Calculated properties

transition-state theory on HSE06-D3(BJ)//r2SCAN+rVV10 gives AsH3 adsorbed on a-Si3N4 with an areal density of 4.3 per nm² for NH2 and 4.3 per nm² for NH (supercell area of 1.16 nm²) (remark: not checked against measurements; one patch of a glass that a learned potential made; the slab has a lower form) a Arrhenius activation energy of molecular desorption (250 °C) of 0.39 eV, a log10 of the rate constant of molecular desorption in s⁻¹ (150 °C) of 10.2, a log10 of the rate constant of molecular desorption in s⁻¹ (250 °C) of 11.1, a log10 of the rate constant of molecular desorption in s⁻¹ (350 °C) of 11.7 and a log10 of the rate constant of molecular desorption in s⁻¹ (450 °C) of 12.1.
transition-state theory on optB88-vdW//r2SCAN+rVV10 predicts that bis(tert-butylimido)bis(dimethylamido)molybdenum adsorbed on a full inhibitor layer of pyridine (bound by pyridine → C5H4N* + ½ H2; 4.7 per nm²), less one molecule per cell, on bare W(110) (1.48 nm² cell) (remark: not checked against measurements; with estimated vibrations) has a Arrhenius activation energy of molecular desorption (250 °C) of 1.13 eV, a log10 of the rate constant of molecular desorption in s⁻¹ (150 °C) of 6.2, a log10 of the rate constant of molecular desorption in s⁻¹ (250 °C) of 8.8 and a log10 of the rate constant of molecular desorption in s⁻¹ (350 °C) of 10.6.
transition-state theory on optB88-vdW//r2SCAN+rVV10 predicts that dicarbonyl(cyclopentadienyl)(ethyl)ruthenium adsorbed on a full inhibitor layer of bis(dimethylamino)dimethylsilane (bound by SiMe2(NMe2)2 → SiC6H17N2* + ½ H2; 1.9 per nm²), less one molecule per cell, on pristine Ru(0001) (supercell area of 1.57 nm²) (remark: not checked against measurements; with estimated vibrations) has a Arrhenius activation energy of molecular desorption (250 °C) of 2.11 eV, a log10 of the rate constant of molecular desorption in s⁻¹ (150 °C) of -5.3, a log10 of the rate constant of molecular desorption in s⁻¹ (250 °C) of -0.4 and a log10 of the rate constant of molecular desorption in s⁻¹ (350 °C) of 2.8.
transition-state theory on ωB97M-V//r2SCAN+rVV10 predicts that tricarbonyl(trimethylenemethane)ruthenium adsorbed on dried amorphous SiO2 surface exposing strained Si sites (free OH density 1.4 nm⁻²) (supercell area of 1.45 nm²) (remark: not checked against measurements; one patch of a glass that a learned potential made; the slab has a lower form) has a Arrhenius activation energy of molecular desorption (250 °C) of 0.63 eV, a log10 of the rate constant of molecular desorption in s⁻¹ (150 °C) of 10.1, a log10 of the rate constant of molecular desorption in s⁻¹ (250 °C) of 11.5, a log10 of the rate constant of molecular desorption in s⁻¹ (350 °C) of 12.5 and a log10 of the rate constant of molecular desorption in s⁻¹ (450 °C) of 13.2.
transition-state theory on r2SCAN+rVV10 predicts that MoCl5 adsorbed on a full inhibitor layer of phenol (bound by phenol → C6H5O* + ½ H2; 2.6 per nm²) on pristine Mo(110) (supercell area of 1.54 nm²) (remark: not checked against measurements; each molecule is taken to wait as the bound ion; the adsorbed precursor is ionized, so this holds only at about one per cell; with estimated vibrations) has a Arrhenius activation energy of molecular desorption (400 °C) of 1.52 eV, a log10 of the prefactor of molecular desorption in s⁻¹ (400 °C) of 16.8, a log10 of the rate constant of molecular desorption in s⁻¹ (250 °C) of 2.2, a log10 of the rate constant of molecular desorption in s⁻¹ (400 °C) of 5.5 and a log10 of the rate constant of molecular desorption in s⁻¹ (550 °C) of 7.5.
transition-state theory on r2SCAN+rVV10 gives bis(ethylcyclopentadienyl)ruthenium adsorbed on amorphous TiO2 film surface with an areal OH density of 4.1/nm² (supercell area of 1.46 nm²) (remark: not checked against measurements; one patch of a glass that a learned potential made) a Arrhenius activation energy of molecular desorption (250 °C) of 1.14 eV, a log10 of the prefactor of molecular desorption in s⁻¹ (250 °C) of 17.5, a log10 of the rate constant of molecular desorption in s⁻¹ (150 °C) of 3.9, a log10 of the rate constant of molecular desorption in s⁻¹ (250 °C) of 6.6, a log10 of the rate constant of molecular desorption in s⁻¹ (350 °C) of 8.3 and a log10 of the rate constant of molecular desorption in s⁻¹ (450 °C) of 9.5.
transition-state theory on ωB97M-V//r2SCAN+rVV10 predicts that bis(tert-butylimido)bis(dimethylamido)molybdenum adsorbed on a full inhibitor layer of ethanol (bound by EtOH + OH* → C2H5O* + H2O; 5.4 per nm²), less one molecule per cell, on amorphous Al2O3 with 7.2 OH per nm² (1.11 nm² cell) (remark: not checked against measurements; crowded by its periodic images; one patch of a glass that a learned potential made; the slab has a lower form; with estimated vibrations) has a Arrhenius activation energy of molecular desorption (250 °C) of 1.06 eV, a log10 of the rate constant of molecular desorption in s⁻¹ (150 °C) of 7.1, a log10 of the rate constant of molecular desorption in s⁻¹ (250 °C) of 9.5 and a log10 of the rate constant of molecular desorption in s⁻¹ (350 °C) of 11.1.
transition-state theory on optB88-vdW//r2SCAN+rVV10 predicts that dicarbonyl(cyclopentadienyl)(ethyl)ruthenium adsorbed on pristine Cu(111) (supercell area of 0.88 nm²) (remark: not checked against measurements) has a Arrhenius activation energy of molecular desorption (250 °C) of 0.74 eV, a log10 of the rate constant of molecular desorption in s⁻¹ (150 °C) of 8.4, a log10 of the rate constant of molecular desorption in s⁻¹ (250 °C) of 10.1, a log10 of the rate constant of molecular desorption in s⁻¹ (350 °C) of 11.2 and a log10 of the rate constant of molecular desorption in s⁻¹ (450 °C) of 12.0.
transition-state theory on r2SCAN+rVV10 predicts that MoCl5 adsorbed on a full inhibitor layer of acetylacetone (enol) (bound by Hacac → C5H7O2* + H*; 2.6 per nm²) on bare (001) face of TiSi2 in the C54 structure (Strukturbericht notation) (supercell area of 1.57 nm²) (remark: not checked against measurements; each molecule is taken to wait as the bound ion; the adsorbed precursor is ionized, so this holds only at about one per cell; the slab has a lower form; with estimated vibrations) has a Arrhenius activation energy of molecular desorption (400 °C) of 2.21 eV, a log10 of the prefactor of molecular desorption in s⁻¹ (400 °C) of 16.8, a log10 of the rate constant of molecular desorption in s⁻¹ (250 °C) of -4.5, a log10 of the rate constant of molecular desorption in s⁻¹ (400 °C) of 0.3 and a log10 of the rate constant of molecular desorption in s⁻¹ (550 °C) of 3.3.
transition-state theory on r2SCAN+rVV10 predicts that bis(ethylcyclopentadienyl)ruthenium adsorbed on a full inhibitor layer of 1,3-dimethylimidazol-2-ylidene (bound by IMe → C5H7N2* + ½ H2; 3.4 per nm²) on pristine TiN(100) (supercell area of 1.78 nm²) (remark: not checked against measurements; its electronic state is in doubt; with estimated vibrations) has a Arrhenius activation energy of molecular desorption (250 °C) of 0.71 eV, a log10 of the prefactor of molecular desorption in s⁻¹ (250 °C) of 18.2, a log10 of the rate constant of molecular desorption in s⁻¹ (150 °C) of 9.7, a log10 of the rate constant of molecular desorption in s⁻¹ (250 °C) of 11.4 and a log10 of the rate constant of molecular desorption in s⁻¹ (350 °C) of 12.4.
transition-state theory on rev-vdW-DF2//r2SCAN+rVV10 predicts that tetrakis(dimethylamido)hafnium adsorbed on a full inhibitor layer of 1,2,4-triazole (bound by triazole + OH* → C2H2N3* + H2O; 4.2 per nm²) on amorphous HfO2 film surface with an areal OH density of 6.7/nm² (supercell area of 1.19 nm²) (remark: not checked against measurements; one patch of a glass that a learned potential made; with estimated vibrations) has a Arrhenius activation energy of molecular desorption (250 °C) of 1.09 eV, a log10 of the rate constant of molecular desorption in s⁻¹ (150 °C) of 9.1 and a log10 of the rate constant of molecular desorption in s⁻¹ (250 °C) of 11.6.
transition-state theory on r2SCAN+rVV10 gives HfCl4 adsorbed on a full inhibitor layer of butylphosphonic acid (bound by BuPO3H2 + H* → PC4H10O3* + H2; 5.1 per nm²), less one molecule per cell, on Si(100)-(2×1) with H-Si-Si-H surface dimers (one H per dimer atom) (supercell area of 1.18 nm²) (remark: not checked against measurements; with estimated vibrations) a Arrhenius activation energy of molecular desorption (250 °C) of 0.98 eV, a log10 of the prefactor of molecular desorption in s⁻¹ (250 °C) of 17.4, a log10 of the rate constant of molecular desorption in s⁻¹ (150 °C) of 5.7, a log10 of the rate constant of molecular desorption in s⁻¹ (250 °C) of 7.9 and a log10 of the rate constant of molecular desorption in s⁻¹ (350 °C) of 9.4.